Compound & Case & Theory & Remark & Result \\
\hline
oxygen vacancy (V_O) close to the interface between amorphous La$_2$O$_3$ and amorphous HfO$_2$ & at a depth of 0.5 Å in amorphous HfO$_2$ from interface 1, with 2 Hf and 2 La nearest neighbors & DFT-HSE06 & one site in one model; a lower structure may be missing; this method missed its lab check & thermodynamic charge-state transition energy (+2/+1) measured from the valence band top of amorphous La$_2$O$_3$ 3.57 eV; (+2/+1) charge transition level below the CBM of amorphous La$_2$O$_3$ 1.15 eV; thermodynamic charge-state transition energy (+2/+1) measured from the valence band top of amorphous HfO$_2$ 4.25 eV; (+2/+1) charge transition level below the CBM of amorphous HfO$_2$ 1.30 eV \\
oxygen vacancy (V_O) close to the interface between amorphous La$_2$O$_3$ and amorphous SiO$_2$ & d = 4.6 Å from interface 2 into a-SiO$_2$, local coordination 2 × Si & HISS & one site in one model; the same calculation in HSE06 missed its lab check & thermodynamic charge-state transition energy (0/-2) measured from the valence band top of amorphous La$_2$O$_3$ 5.16 eV \\